{"compound": "monoclinic Al3As2BGa2Sb4", "space_group": "No. 8", "method": "DFT (PBEsol)", "enthalpy of mixing ΔH_mix from the Cm end members Ga2Al3BAs6 and Ga2Al3BSb6 [meV per atom]": 18.37}